DFT results

With r2SCAN, we obtain for hexagonal Ti₆CoPb₂ [P6̄2m] a density ρ of 7.73 g/cc, an energy above the convex hull of competing phases of 28 meV/atom, an E_coh per atom of 4.44 eV/atom and an electronic DOS g(E_F) of 0.64 per eV per atom.

With rev-vdW-DF2, we obtain for monoclinic KLiBi₂O₄ [C2] a density ρ of 6.25 g/cc and an energy above the convex hull of competing phases of 76 meV/atom.

Calculations on tetragonal LaThH₈ [P4/mmm] with PBE yield a density ρ of 7.11 g/cc, an energy above the convex hull of competing phases of 229 meV/atom, an E_coh per atom of 3.09 eV/atom and an electronic DOS g(E_F) of 0.16 per eV per atom.

With r2SCAN+rVV10, we obtain for tetragonal Tl₄SrI₆ [P4/mnc] a density ρ of 6.45 g/cc and an E_coh per atom of 2.86 eV/atom.